Computed values

rhombohedral Pd2AgSn4 in #166 by r²SCAN → calculated electronic band gap 0.0 eV
monoclinic CaCu3Si2Ge2O12 in #12 by HSE → calculated electronic band gap 4.2 eV
Ca4H7F in P-43m by HSE → calculated electronic band gap 2.2 eV
PrCu9Cd2 in P4/mbm by HSE → calculated electronic band gap 0.0 eV
monoclinic V4Rh(010) slab in #12, 8.3 Å film by GGA-PBEsol → calculated electronic band gap 0.0 eV
hexagonal HfRuGa in #189 by GGA-PBEsol → calculated electronic band gap 0.0 eV
orthorhombic SnGe5(110) slab in #36, 12.3 Å film, hydrogen-capped by HSE → calculated electronic band gap 1.4 eV
dihafnium selenide, film, in (0001) orientation,, about 12 Å thick by MS1 → calculated electronic band gap 0.0 eV
tetragonal CaMgLa2(110) slab in #99, 5.2 Å film by r2SCAN+SOC → calculated electronic band gap 0.0 eV
Sr4In2Ga, film, in (10-11) orientation,, about 14 Å thick (on the ordered crystal's own axes) by BEEF-vdW → calculated electronic band gap 0.0 eV
rhombohedral Mo4CoGaSe7S in #160 by HSE (remark: doubtful: the cells may differ in a second way, such as a distortion that only some of them made, so their differences needn't come from the stated change) → calculated electronic band gap 1.3 eV
trigonal AlInGa2O6 in #144 by DFT-LDA → calculated electronic band gap 2.3 eV
Pb4SnS3Te2 in I4mm by DFT-LDA → calculated electronic band gap 0.6 eV
tetragonal Zr4NiGa(100) slab in #97, 13.3 Å film by GGA-PBEsol → calculated electronic band gap 0.0 eV
Ta3Mo4, film, in (001) orientation,, about 11 Å thick ({100} on the underlying cubic axes), with Nb for the outermost Mo by HSE → calculated electronic band gap 0.0 eV
Ba2PdSe in R-3m, (11-20) surface, 9.1 Å film by HSE → calculated electronic band gap 1.1 eV